orthorhombic K<sub>2</sub>Li<sub>2</sub>SnTe<sub>4</sub> in No. 42 was studied in MACE-MPA-0+D3(BJ) (machine-learned potential), where its isotropic shear modulus μ (Hill approximation) equals 12.26 GPa, its Hill-averaged Young's modulus equals 30.75 GPa, its VRH Poisson's ratio equals 0.254, its longitudinal wave velocity of the polycrystalline aggregate equals 2.937 km/s, its transverse elastic wave velocity in the polycrystal equals 1.686 km/s and its elastic Debye temperature θ<sub>D</sub> equals 177.8 K.

trigonal InAl<sub>2</sub>PAs<sub>2</sub> in No. 156 was studied in PET-OMAD-S (machine-learned potential), where its isotropic shear modulus μ (Hill approximation) equals 31.55 GPa, its Hill-averaged Young's modulus equals 81.68 GPa, its C<sub>11</sub> equals 114.0 GPa, its C<sub>12</sub> equals 45.81 GPa, its C<sub>13</sub> equals 37.11 GPa and its C<sub>33</sub> equals 128.6 GPa.

Within PET-MAD-S 1.6 (machine-learned potential), monoclinic Ba<sub>2</sub>Ca<sub>4</sub>Sr<sub>3</sub>Mg<sub>3</sub> in No. 12 is found to have an isotropic shear modulus μ (Hill approximation) of 8.30 GPa, a Hill-averaged Young's modulus of 21.05 GPa, a largest normal-mode wavenumber at the simulation cell's Brillouin-zone center of 172.3 cm^-1, an enthalpy of mixing ΔH<sub>mix</sub> from the P4/mmm end members Ba<sub>2</sub>SrMg and Ca<sub>2</sub>SrMg of 13.69 meV/atom, a VRH Poisson's ratio of 0.268 and a longitudinal wave velocity of the polycrystalline aggregate of 3.290 km/s.

trigonal In<sub>4</sub>P<sub>2</sub>AsSb in No. 156 was studied in PET-OMat-S (machine-learned potential), where its isotropic shear modulus μ (Hill approximation) equals 20.99 GPa, its Hill-averaged Young's modulus equals 54.86 GPa, its C<sub>11</sub> equals 76.17 GPa, its C<sub>12</sub> equals 32.94 GPa, its C<sub>13</sub> equals 29.04 GPa and its C<sub>33</sub> equals 91.63 GPa.

Within MACE-MPA-0 (machine-learned potential), cubic Cs<sub>2</sub>SrMnBr<sub>6</sub> in No. 225 is found to have an isotropic shear modulus μ (Hill approximation) of 9.88 GPa, a Hill-averaged Young's modulus of 25.80 GPa, a C<sub>11</sub> of 35.58 GPa, a C<sub>12</sub> of 15.48 GPa, a C<sub>44</sub> of 9.76 GPa and a VRH Poisson's ratio of 0.306.

rhombohedral KAg<sub>2</sub>Cu<sub>3</sub>P<sub>2</sub> in No. 166 was studied in PET-OMAD-S (machine-learned potential), where its isotropic shear modulus μ (Hill approximation) equals 20.29 GPa, its Hill-averaged Young's modulus equals 49.82 GPa, its C<sub>11</sub> equals 102.7 GPa, its C<sub>12</sub> equals 41.60 GPa, its C<sub>13</sub> equals 17.48 GPa and its C<sub>33</sub> equals 19.10 GPa.

Cd4HgSe2Te3 in Imm2 was studied in PET-OMat-S (machine-learned potential), where its isotropic shear modulus μ (Hill approximation) equals 14.40 GPa, its Hill-averaged Young's modulus equals 38.32 GPa, its VRH Poisson's ratio equals 0.330, its longitudinal wave velocity of the polycrystalline aggregate equals 3.114 km/s, its transverse elastic wave velocity in the polycrystal equals 1.568 km/s and its elastic Debye temperature θ<sub>D</sub> equals 162.0 K.

KLiTa2O6 in Fm-3m was studied in BLYP, where its isotropic shear modulus μ (Hill approximation) equals 110.4 GPa, its Hill-averaged Young's modulus equals 275.6 GPa, its largest normal-mode wavenumber at the simulation cell's Brillouin-zone center equals 902.8 cm^-1, its VRH Poisson's ratio equals 0.248, its longitudinal wave velocity of the polycrystalline aggregate equals 7.159 km/s and its transverse elastic wave velocity in the polycrystal equals 4.143 km/s.

Within HSE06, tetragonal CdCo<sub>3</sub>O<sub>4</sub> in No. 115 (remark: not the ground state) is found to have an isotropic shear modulus μ (Hill approximation) of 31.24 GPa, a Hill-averaged Young's modulus of 86.97 GPa, a C<sub>11</sub> of 200.3 GPa, a C<sub>12</sub> of 83.41 GPa, a C<sub>13</sub> of 124.8 GPa and a C<sub>33</sub> of 145.0 GPa.

hexagonal CsAgSe in No. 194 was studied in PBEsol, where its isotropic shear modulus μ (Hill approximation) equals 17.18 GPa, its Hill-averaged Young's modulus equals 43.70 GPa, its C<sub>11</sub> equals 73.59 GPa, its C<sub>12</sub> equals 34.39 GPa and its C<sub>13</sub> equals 13.41 GPa.

monoclinic BaSr<sub>3</sub>Mg<sub>2</sub>As<sub>2</sub>P<sub>2</sub> in No. 8 was studied in PET-OMAD-S (machine-learned potential), where its isotropic shear modulus μ (Hill approximation) equals 24.69 GPa, its Hill-averaged Young's modulus equals 61.69 GPa, its largest normal-mode wavenumber at the simulation cell's Brillouin-zone center equals 307.3 cm^-1, its enthalpy of mixing ΔH<sub>mix</sub> from the Cm end members BaSr<sub>3</sub>Mg<sub>2</sub>As<sub>4</sub> and BaSr<sub>3</sub>Mg<sub>2</sub>P<sub>4</sub> equals -6.910 meV/atom, its VRH Poisson's ratio equals 0.249 and its longitudinal wave velocity of the polycrystalline aggregate equals 4.352 km/s.

Within PET-MAD-S 1.6 (machine-learned potential), hexagonal HfZr<sub>2</sub>VN<sub>4</sub> in No. 187 is found to have an isotropic shear modulus μ (Hill approximation) of 169.7 GPa, a Hill-averaged Young's modulus of 413.5 GPa, a C<sub>11</sub> of 480.1 GPa, a C<sub>12</sub> of 125.2 GPa, a C<sub>13</sub> of 107.4 GPa and a C<sub>33</sub> of 566.9 GPa.

Within PET-OMat-S (machine-learned potential), rhombohedral CaLuTeSe in No. 160 is found to have an isotropic shear modulus μ (Hill approximation) of 30.27 GPa, a Hill-averaged Young's modulus of 76.40 GPa, a C<sub>11</sub> of 92.04 GPa, a C<sub>12</sub> of 28.14 GPa, a C<sub>13</sub> of 40.10 GPa and a C<sub>33</sub> of 80.92 GPa.

Within PBEsol, trigonal BaBi<sub>2</sub>S<sub>6</sub> in No. 162 is found to have an isotropic shear modulus μ (Hill approximation) of 7.05 GPa, a Hill-averaged Young's modulus of 19.80 GPa, a C<sub>11</sub> of 59.87 GPa, a C<sub>12</sub> of 45.60 GPa, a C<sub>13</sub> of 24.40 GPa and a C<sub>33</sub> of 32.77 GPa.

rhombohedral CaPdLiZn in No. 160 was studied in PET-MAD-S 1.6 (machine-learned potential), where its isotropic shear modulus μ (Hill approximation) equals 19.00 GPa, its Hill-averaged Young's modulus equals 50.03 GPa, its C<sub>11</sub> equals 93.00 GPa, its C<sub>12</sub> equals 50.90 GPa, its C<sub>13</sub> equals 24.11 GPa and its C<sub>33</sub> equals 53.73 GPa.

triclinic MgP<sub>4</sub>O<sub>8</sub> in No. 2 was studied in MACE-MPA-0 (machine-learned potential), where its isotropic shear modulus μ (Hill approximation) equals 17.85 GPa, its Hill-averaged Young's modulus equals 43.65 GPa, its VRH Poisson's ratio equals 0.223, its longitudinal wave velocity of the polycrystalline aggregate equals 4.559 km/s, its transverse elastic wave velocity in the polycrystal equals 2.724 km/s and its elastic Debye temperature θ<sub>D</sub> equals 366.7 K.

Within SevenNet-l3i5 (machine-learned potential), YZrLi2 in Fm-3m is found to have an isotropic shear modulus μ (Hill approximation) of 21.25 GPa, a Hill-averaged Young's modulus of 54.24 GPa, a C<sub>11</sub> of 60.26 GPa, a C<sub>12</sub> of 30.49 GPa, a C<sub>44</sub> of 26.97 GPa and a VRH Poisson's ratio of 0.276.

tetragonal MoIr<sub>2</sub>Al in No. 123 was studied in MACE-MPA-0 (machine-learned potential), where its isotropic shear modulus μ (Hill approximation) equals 154.2 GPa, its Hill-averaged Young's modulus equals 395.9 GPa, its C<sub>11</sub> equals 586.8 GPa, its C<sub>12</sub> equals 159.7 GPa, its C<sub>13</sub> equals 226.9 GPa and its C<sub>33</sub> equals 381.1 GPa.

Within PBEsol, tetragonal MgZrRuCu in No. 99 is found to have an isotropic shear modulus μ (Hill approximation) of 48.17 GPa, a Hill-averaged Young's modulus of 126.6 GPa, a C<sub>11</sub> of 181.6 GPa, a C<sub>12</sub> of 97.73 GPa, a C<sub>13</sub> of 83.65 GPa and a C<sub>33</sub> of 140.4 GPa.

Within PET-MAD-S 1.6 (machine-learned potential), rhombohedral ordered TiGa<sub>0.5</sub>Al<sub>1.5</sub> in No. 166 is found to have an isotropic shear modulus μ (Hill approximation) of 91.02 GPa, a Hill-averaged Young's modulus of 212.9 GPa, a C<sub>11</sub> of 231.9 GPa, a C<sub>12</sub> of 44.76 GPa, a C<sub>13</sub> of 46.12 GPa and a C<sub>33</sub> of 228.4 GPa.

Within rVV10, orthorhombic InGaTe<sub>5</sub> in No. 36 is found to have an isotropic shear modulus μ (Hill approximation) of 9.66 GPa, a Hill-averaged Young's modulus of 25.20 GPa, a largest normal-mode wavenumber at the simulation cell's Brillouin-zone center of 212.0 cm^-1, an enthalpy of mixing ΔH<sub>mix</sub> from the Cc end members In<sub>2</sub>Te<sub>5</sub> and Ga<sub>2</sub>Te<sub>5</sub> of 6.436 meV/atom and a VRH Poisson's ratio of 0.304.

Within MACE-MPA-0 (machine-learned potential), hexagonal V<sub>4</sub>C<sub>2</sub>SSe in No. 187 is found to have an isotropic shear modulus μ (Hill approximation) of 95.19 GPa, a Hill-averaged Young's modulus of 236.2 GPa, a C<sub>11</sub> of 260.6 GPa, a C<sub>12</sub> of 66.46 GPa, a C<sub>13</sub> of 107.0 GPa and a C<sub>33</sub> of 293.2 GPa.

Within PET-OMat-S (machine-learned potential), Sn4Pb in I4/m is found to have an isotropic shear modulus μ (Hill approximation) of 5.17 GPa, a Hill-averaged Young's modulus of 14.88 GPa, a C<sub>11</sub> of 48.78 GPa, a C<sub>12</sub> of 36.71 GPa, a C<sub>13</sub> of 38.33 GPa and a C<sub>33</sub> of 42.82 GPa.

Within PET-OMAD-S (machine-learned potential), monoclinic Nb<sub>2</sub>Mo<sub>4</sub>IrAl in No. 6 is found to have an isotropic shear modulus μ (Hill approximation) of 105.1 GPa, a Hill-averaged Young's modulus of 272.4 GPa, a VRH Poisson's ratio of 0.296, a longitudinal wave velocity of the polycrystalline aggregate of 5.871 km/s, a transverse elastic wave velocity in the polycrystal of 3.160 km/s and an elastic Debye temperature θ<sub>D</sub> of 420.7 K.